Simulation summary

In experiments on TlSbS2 (P-1), the electronic permittivity is 10.732 (300 K, refractive index dispersion). B3LYP gives weissbergite (thallium antimony disulfide) (remark: it relaxed far from the starting structure) a high-frequency relative permittivity of 5.77.

When TlBr (Pm-3m) is measured, the electronic permittivity is 5.4 (from n squared). revPBE predicts that CsCl-type thallium monobromide has a high-frequency relative permittivity of 5.13.

Measurements on ZnS (phase not stated) find an electronic permittivity of 5.14 (298 K). DFT (r2SCAN) gives wurtzite zinc monosulfide in P6₃mc (on the r2SCAN+rVV10 structure) a high-frequency relative permittivity of 5.38.

DFT (PBE) predicts that thenardite (disodium sulfate) in Fddd has a high-frequency relative permittivity of 2.24.

In experiments on CdIn2S4 (Fd-3m), the electronic permittivity is 6.5. RPBE predicts that cubic cadmium thioindate in Fd3̄m has a high-frequency relative permittivity of 7.19.

RPBE predicts that tetragonal LB4 in I4₁cd (remark: it relaxed far from the starting structure) has a high-frequency relative permittivity of 2.45.

Experiment gives CdTe (F-43m) an electronic permittivity of 7.25 (zincblende). B3LYP predicts that zinc-blende cadmium(II) telluride has a high-frequency relative permittivity of 7.44.

DFT (r2SCAN) gives In2Te3 in Imm2 (on the r2SCAN+D4 structure) a high-frequency relative permittivity of 8.99.